Crystal	System	Method	Remark	Reaction energy of ligand uptake [eV]
α-AlF3(01-12) at its fivefold site	reaction Al(acnac)* + F* + Hacnac(g) → Al(acnac)2* + HF(g) (acnac = 4-iminopent-2-en-2-olate) at a top Al atom (originally bonded to 5 F), 1.92 nm² cell	HSE06-D3(BJ)//r²SCAN+rVV10	not checked against measurements; a state may be metastable	0.52